(112̄0)-oriented hexagonal TiS surface (P6̄m2), 9.8 Å thick film; BLYP; E_vac − E_F: 3.44 eV
(100)-oriented orthorhombic Ni₃Ta surface (Pmmn), 6.4 Å thick film; PBE; E_vac − E_F: 4.77 eV
Ni (Fm-3m), (001) surface, 5.2 Å film; PBEsol; E_vac − E_F: 5.03 eV; vs experimental value: work function 5.22 eV ((001) face)
tetragonal SnPbO₂ (P4mm), atomically thin sheet, thickness of 5 layers; rev-vdW-DF2 (remark: doubtful); E_vac − E_F: 5.47 eV
TiNbC2 (R-3m), (11-20) surface, 4.6 Å film; PBEsol; E_vac − E_F: 3.95 eV
ReMoV₂S₈, atomically thin sheet; PBE+SOC; E_vac − E_F: 5.79 eV
IrO2 (P42/mnm), (001) surface, 7.9 Å film; PBE; E_vac − E_F: 4.96 eV
orthorhombic SnTiSe₄ (Pmn2₁), atomically thin sheet, number of layers: 1; r2SCAN; E_vac − E_F: 5.95 eV
(0001)-oriented trigonal Ni₂Co surface (P3̄m1), 18.0 Å thick film; LDA; E_vac − E_F: 5.00 eV
monoclinic TaBiS₂Se₂ (Cm), atomically thin sheet, thickness of 2 layers; rVV10 (remark: doubtful); E_vac − E_F: 5.75 eV
rhombohedral GaAuS₂ (R3m), atomically thin sheet, thickness of 4 layers; PBEsol+D3(BJ) (remark: doubtful); E_vac − E_F: 4.37 eV
Ti3Se4 (P63/m), (0001) surface, 7.1 Å film; PBE; E_vac − E_F: 4.61 eV
(100)-oriented tetragonal WGeSi surface (I4mm), 8.2 Å thick film; RPBE; E_vac − E_F: 4.71 eV
W2MoN3 (Cm), (010) surface, 4.3 Å film; r2SCAN+D3(BJ)-ATM; E_vac − E_F: 4.31 eV
TaTiC, (112̄0)-oriented film, thickness ~9 Å, Nb replacing the outermost Ta atoms; PBEsol; E_vac − E_F: 3.34 eV
(100)-oriented monoclinic CoIrGeSi surface (P2₁), 4.7 Å thick film; PBE; E_vac − E_F: 4.64 eV
(112̄0)-oriented hexagonal WTaN₂ surface (P6̄m2), 8.7 Å thick film; PBE; E_vac − E_F: 4.47 eV
(110)-oriented B2 AgSc surface, 9.7 Å thick film; LDA; E_vac − E_F: 3.86 eV
tetragonal CuSnO₂ (P4mm), atomically thin sheet, thickness of 2 layers; PBE+D3 (remark: doubtful); E_vac − E_F: 4.78 eV
(010)-oriented orthorhombic Sn₈AuPd surface (C222), 5.8 Å thick film; PBE; E_vac − E_F: 4.20 eV
(110)-oriented cubic SbNa₃ surface, 8.0 Å thick film; AM05; E_vac − E_F: 3.03 eV
(110)-oriented orthorhombic NiPdSi₂ surface (Pmm2), 6.8 Å thick film; PBEsol; E_vac − E_F: 4.85 eV
(100)-oriented α-ThSi2-type LaSi₂ surface, 8.5 Å thick film; PBEsol; E_vac − E_F: 3.48 eV
(010)-oriented monoclinic ordered Hf₀.₅Zr₀.₂₅Ti₀.₂₅N surface (C2/m), 6.3 Å thick film; r2SCAN; E_vac − E_F: 3.24 eV
(001)-oriented tetragonal Bi₂Fe₂CuAu surface (P4̄m2), 7.6 Å thick film; PBE; E_vac − E_F: 3.83 eV
(100)-oriented tetragonal ZrGeTe surface (P4/nmm), 5.8 Å thick film; r2SCAN; E_vac − E_F: 4.35 eV
(010)-oriented orthorhombic Cu₂Ni surface (Immm), 10.6 Å thick film; r2SCAN; E_vac − E_F: 4.77 eV
NbMoS4 (Cm), sheet, 1 layer; LDA; E_vac − E_F: 6.29 eV
(010)-oriented orthorhombic Pt₅PdGe₃ surface (Amm2), 5.9 Å thick film; LDA; E_vac − E_F: 5.43 eV
NiGe, (100) film, about 8 Å thick, with Al for the outermost Ge; r2SCAN; E_vac − E_F: 4.24 eV
PtSn2, (111) film, about 11 Å thick, with Ru for the outermost Sn; PBE; E_vac − E_F: 5.19 eV
SnBiSbTe4, As substituting for Te (next to 3 Bi and 3 Sn) in a sheet, 1 in 16; PBE; E_vac − E_F: 5.08 eV